Simulation summary

Within r2SCAN+rVV10, Cs4AgI2Cl (P2/m, No. 10) is found to have a 5p-projected electron count per Cs site in the occupied bands of 6.0, a centre of gravity of the occupied Cs 5p states with respect to the top of the valence band of -8.62 eV, a 4d-projected electron count per Ag site in the occupied bands of 10, a centre of gravity of the occupied Ag 4d states with respect to the top of the valence band of -2.88 eV, a 5p-projected electron count per I site in the occupied bands of 5.7 and a centre of gravity of the occupied I 5p states with respect to the top of the valence band of -2.10 eV.

Within DFT-r2SCAN, Gd2RhAl3 (P63/mmc, No. 194) is found to have a 5d-projected electron count per Gd site in the occupied bands of 2.2, an occupied Gd 5d band centre relative to E_F of -2.17 eV, a 4f-projected electron count per Gd site in the occupied bands of 7.0, an occupied Gd 4f band centre relative to E_F of -5.23 eV, a 4d-projected electron count per Rh site in the occupied bands of 8.3 and an occupied Rh 4d band centre relative to E_F of -2.71 eV.

Within r2SCAN+rVV10, NaTl2SbS4 (Pmn21, No. 31) is found to have a 3p-projected electron count per S site in the occupied bands of 4.7 and a centre of gravity of the occupied S 3p states with respect to the top of the valence band of -2.05 eV.

Mg2PdIn5 (Cmcm, No. 63) was studied in DFT-r2SCAN, where its 4d-projected electron count per Pd site in the occupied bands equals 9.5, its occupied Pd 4d band centre relative to E_F equals -3.55 eV, its 5s-projected electron count per In site in the occupied bands equals 1.3, its occupied In 5s band centre relative to E_F equals -5.20 eV, its 5p-projected electron count per In site in the occupied bands equals 2.2 and its occupied In 5p band centre relative to E_F equals -3.32 eV.

ScRhAuZn (F-43m) was studied in DFT-r2SCAN, where its 3d-projected electron count per Zn site in the occupied bands equals 10 and its occupied Zn 3d band centre relative to E_F equals -7.43 eV.

Ba11Nb6S28 (P1, No. 1) was studied in r2SCAN+rVV10, where its 5p-projected electron count per Ba site in the occupied bands equals 6.0, its centre of gravity of the occupied Ba 5p states with respect to the top of the valence band equals -12.55 eV, its 4d-projected electron count per Nb site in the occupied bands equals 3.8, its 3p-projected electron count per S site in the occupied bands equals 4.8 and its centre of gravity of the occupied S 3p states with respect to the top of the valence band equals -2.40 eV.

Zr3CBiN (P-3m1) was studied in DFT-r2SCAN, where its 6p-projected electron count per Bi site in the occupied bands equals 3.3, its occupied Bi 6p band centre relative to E_F equals -3.69 eV, its 2p-projected electron count per N site in the occupied bands equals 4.1 and its occupied N 2p band centre relative to E_F equals -5.27 eV.

Within r2SCAN+U, CoPtIrO6 (P-31c, No. 163) is found to have a 2p-projected electron count per O site in the occupied bands of 4.8 and an occupied O 2p band centre relative to E_F of -4.08 eV.